Simulation summary

| formula | case | functional | remark | result |
|---|---|---|---|---|
| Si0.5Ge0.5(100)(2×1) at 1 ML H coverage (one H on each dimer atom) | reaction Mo(CO)6 → Mo(CO)5* + CO, 1.22 nm² supercell, gas pressure 10 Pa | transition-state theory on r2SCAN+rVV10 | this method missed its lab check on sticking probabilities; one random arrangement of the alloy | log10 of the net rate per site in s⁻¹, ignoring competing reactions (150 °C) -11.2; log10 of the net rate per site in s⁻¹, ignoring competing reactions (250 °C) -8.9; log10 of the net rate per site in s⁻¹, ignoring competing reactions (350 °C) -7.3; log10 of the net rate per site in s⁻¹, ignoring competing reactions (450 °C) -6.1 |
| amorphous ternary oxide containing indium and zinc in a mole ratio of 1 to 5 | Zn atom (bonded to 4 O at 1.93 to 2.01 Å), melt-quench model no. 2, without defects | LAK on r2SCAN geometries | such values missed their lab check; a learned potential made the glass; the sign means little, as η is near 1 | quadrupole coupling C_Q of ⁶⁷Zn -15.0 MHz |